First-principles data

[DFT (r2SCAN)] Cr3RhN (space group Pm-3m): V/N = 12.1 Å³/atom
[DFT (r2SCAN)] V2SiO5 (space group I41/amd): V/N = 11.2 Å³/atom